First-principles data

Q: What does r2SCAN-L give for SbAlPAs in R3m?
A: The calculated VBM–CBM gap is 0.0 eV.

Q: What does GAM give for tetragonal La<sub>5</sub>PSb<sub>4</sub> in I4/mmm, tetragonal (+1.2% biaxial strain parallel to (001))?
A: The volume is 36 Å3/atom.

Q: What does r2SCAN+D3(BJ) give for monoclinic NbSn<sub>2</sub>PtSe<sub>8</sub> in P2/m, monoclinic?
A: The volumetric mass density is 6.480 g/cm3, the mean nearest-neighbour distance is 2.581 Å, the lattice parameter a is 6.017 Å, the unit cell dimension b is 7.446 Å, the lattice constant c is 6.619 Å and the β angle of the conventional unit cell is 90.28 deg.

Task: estimate the DFT-PBEsol result for monoclinic Hg<sub>2</sub>Zn<sub>2</sub>Se<sub>3</sub>Te in C2, monoclinic.
Answer: formation energy per atom -0.4 eV/atom

Task: estimate the SOGGA result for tetragonal MnAg<sub>3</sub> in P4/mmm, tetragonal (+3.6% [110]/[001] shear strain).
Answer: average DOS within approximately ±0.4 eV of the Fermi level 0.565 states/eV per atom and highest spin moment of any atom 4.033 μB

Q: What does DFT-PBEsol give for Zr2Ta2NbCo in C2/m (+2% uniaxial strain along [001], other dimensions held)?
A: The average DOS within approximately ±0.2 eV of the Fermi level is 0.794 states/eV per atom, the elastic strain energy is 5.241 meV/atom and the uniaxial tensile stress (negative in compression) is 4.774 GPa.

Q: What does DFT-r2SCAN give for cubic V<sub>2</sub>CoMg in F-43m, cubic?
A: The net spin moment is 0.7 μ_B/atom.

Q: What does DFT-HSE06 give for cubic TiMo<sub>4</sub>In in F-43m, cubic?
A: The calculated VBM–CBM gap is 0.0 eV.

Task: estimate the WC result for rock-salt gallium arsenide in Fm-3m, cubic.
Answer: average DOS within approximately ±0.2 eV of the Fermi level 0.541 states/eV per atom and Fermi-surface average of v<sub>F</sub> 9.534 10⁵ m/s

Task: estimate the DFT-r2SCAN result for tetragonal Fe<sub>12</sub>Ga<sub>2</sub>SiGe in I4/mmm, tetragonal (without spin polarization).
Answer: average DOS within approximately ±0.4 eV of the Fermi level 1.740 states/eV per atom

Q: What does DFT-HSE06 give for rhombohedral Sc<sub>3</sub>Ti<sub>2</sub>N<sub>4</sub> in R-3m, rhombohedral?
A: The formation energy per atom is -1.8 eV/atom.

Q: What does DFT (LDA) give for tetragonal Co<sub>3</sub>Pd<sub>5</sub> in P4/mmm, tetragonal (+1.5% biaxial strain parallel to (001))?
A: The net spin moment is 0.9 μ_B/atom.

Task: estimate the PET-OMAD-S (machine-learned potential) result for rhombohedral InGa<sub>3</sub>Sb<sub>3</sub>As in R3m, rhombohedral.
Answer: lowest ω<sub>opt</sub>(Γ) (< 0 if imaginary) 33.13 cm⁻¹

Task: estimate the GFN1-xTB (tight binding) result for NbWMoSe6 in Cm.
Answer: average DOS within approximately ±0.2 eV of the Fermi level 0.694 states/eV per atom

Task: estimate the v2-sregTM result for orthorhombic TaIr in Pmma, orthorhombic.
Answer: average DOS within approximately ±0.4 eV of the Fermi level 0.762 states/eV per atom

Q: What does rVV10 give for monoclinic C<sub>10</sub>H<sub>2</sub>I<sub>2</sub>O<sub>2</sub>S<sub>2</sub> in P2<sub>1</sub>/c, monoclinic (remark: without LO-TO splitting)?
A: The ω<sub>max</sub>(Γ) is 3116 cm⁻¹.

Q: What does DFT-r2SCAN give for In3AlN2P2 in Cm?
A: The average DOS within approximately ±0.2 eV of the Fermi level is 0.062 states/eV per atom.

Task: estimate the LAK result for tetragonal Y<sub>2</sub>Au<sub>2</sub>In in P4/mbm, tetragonal (remark: doubtful: it includes the strain energy of another functional's geometry).
Answer: formation energy per atom -0.8 eV/atom

Task: estimate the r2SCAN+D3(BJ) result for trigonal Hf<sub>3</sub>ZrS<sub>2</sub>Se<sub>6</sub> in P3m1, trigonal (at the lattice parameters of Hf<sub>3</sub>TiS<sub>2</sub>Se<sub>6</sub>).
Answer: calculated minimum direct band gap 1.210 eV

Q: What does HSE06+D3 give for monoclinic SO<sub>2</sub> (sulfur dioxide) in P2<sub>1</sub>, monoclinic (P = 1 GPa)?
A: The calculated VBM–CBM gap is 4.1 eV.

Task: estimate the PET-OMat-S (machine-learned potential) result for monoclinic Pb<sub>6</sub>S<sub>5</sub> in C2/m, monoclinic.
Answer: volume 28 Å3/atom

Q: What does DFT-PBEsol give for Co2B3 in P63/mmc (on the lattice of Ru2B3)?
A: The average DOS within approximately ±0.2 eV of the Fermi level is 0.755 states/eV per atom.

Task: estimate the DFT-HSE06 result for Zn3ScInSe6 in R3.
Answer: calculated minimum direct band gap 2.412 eV and orientationally averaged effective hole mass (harmonic average) 0.675 mₑ

Q: What does r2SCAN+rVV10+SOC give for Sn4H8N2S2 in C2/c?
A: The orientationally averaged effective hole mass (harmonic average) is 2.428 mₑ.